CaZn(SCN)4 [C2]
functional: r2SCAN meta-GGA
mean atomic volume: 20.0 Å³ per atom

ClO4PaPb2 [P4/mmm, No. 123]
functional: r2SCAN meta-GGA
remark: without LO-TO splitting
top zone-centre optical mode: 582 1/cm

Ag2HRbS2 [I4mm, No. 107]
functional: r2SCAN meta-GGA
net magnetic moment μ: 0.00 Bohr magnetons per atom

Br4I2Pb3 [P-3m1, No. 164]
functional: r²SCAN, of the electrons alone, at long wavelengths
birefringence: 0.302
refractive index (RI): 2.203

BiGaO3 [R3c, No. 161]
functional: HSE06 hybrid DFT
calculated band-gap energy: 4.30 eV

IrLi3 [Fm-3m, No. 225]
functional: DFT (PBE)
net magnetic moment μ: 0.00 Bohr magnetons per atom

thortveitite-type O7Sc2Si2
functional: r²SCAN+rVV10
E_form: -3.49 eV per atom

C2CsO2 [C2/m, No. 12]
functional: r²SCAN, of the electrons alone, at long wavelengths
birefringence: 0.294
refractive index (RI): 1.665

rutile CoF2
functional: HSE06 hybrid DFT
E_form: -2.52 eV per atom
measured: formation enthalpy = -692 kJ/mol, or -2.391 eV/atom (single crystal, 298 K)

Cu4NaS4 [P-3m1, No. 164]
functional: r²SCAN+rVV10
mean atomic volume: 16.5 Å³ per atom

O3SnTi [P-31m, No. 162], gap: HSE06
functional: the Bethe-Salpeter equation (on r²SCAN's bands, from HSE06's gap)
energy of the lowest optically active exciton (with Eg from HSE06): 2.66 eV

AgP2 [P2_1/c, No. 14]
functional: the Wannier-Mott model (on r²SCAN's masses and permittivity)
effective Bohr radius of the Mott-Wannier exciton: 34.0 angstrom
Wannier-Mott exciton binding energy: 0.017 eV